We ran hybrid DFT (HSE06) on the (11-20) surface of Cr2SbTe (P-6m2) (6.0 Å film) and found that its net magnetization is 1.77 Bohr magnetons per atom.